First-principles data

- Ru (space group P6_3/mmc), I_2 stacking fault on (0001): RPBE on r2SCAN geometries (remark: not checked against measurements) fault energy per unit area 582 mJ/m²
- AsGa (space group F-43m), intrinsic stacking fault (ISF) on (111), normal strain of +3% across the plane (positive = tensile), σ_⊥ held at the resulting value and its work included: r2SCAN meta-GGA (remark: not checked against measurements) fault energy per unit area 40.2 mJ/m²
- AlTi (space group P4/mmm), complex stacking fault lying in the (111) plane, 1/6[-211] translation across the fault plane: LDA on r2SCAN geometries (remark: the same calculation in r2SCAN missed its lab check) fault energy per unit area 370 mJ/m²
- BP (space group F-43m), inclusion of four hexagonally stacked layers on (111), both faces together: HSE06 on r2SCAN geometries (remark: not checked against measurements) fault energy per unit area 179 mJ/m²
- OZn (space group P6_3mc), I_2 stacking fault on (0001), 2×10²⁰ h⁺/cm³ in the valence band: PBEsol on r2SCAN geometries (remark: not checked against measurements) fault energy per unit area 53.2 mJ/m²
- CSi (space group F-43m), (110) antiphase boundary, translated parallel to the fault from the ideal position, 10×10²⁰ conduction electrons per cm³: HSE06 on r2SCAN geometries (remark: not checked against measurements; the cell has little or no gap) fault energy per unit area 2194 mJ/m²
- InSb (space group F-43m), intrinsic stacking fault on (111), under 2% compressive biaxial strain in the plane: r2SCAN meta-GGA (remark: not checked against measurements) fault energy per unit area 27.1 mJ/m²
- CdS (space group P6_3mc), I1-type BSF on (0001), ε_zz = −3% (z ∥ plane normal), enthalpy at the corresponding fixed σ_zz: LDA on r2SCAN geometries (remark: not checked against measurements) fault energy per unit area 2.8 mJ/m²
- Ir3Ta (space group Pm-3m), intrinsic superlattice stacking fault (S-ISF) on (111), 1/3[-1-12] translation across the fault plane: RPBE on r2SCAN geometries (remark: the same calculation in r2SCAN missed its lab check) fault energy per unit area 14.9 mJ/m²
- TeZn (space group F-43m), intrinsic stacking fault (ISF) on (111): PBEsol on r2SCAN geometries fault energy per unit area 22.0 mJ/m²
- BAs (space group F-43m), intrinsic stacking fault on (111), with 10×10²⁰ free holes per cm³: LDA on r2SCAN geometries (remark: not checked against measurements) fault energy per unit area 24.5 mJ/m²
- BN (space group F-43m), CTB on (111), twinned by rotation, not reflection, normal strain −3%, stress held constant and its work counted: PBEsol on r2SCAN geometries (remark: not checked against measurements) fault energy per unit area 143 mJ/m²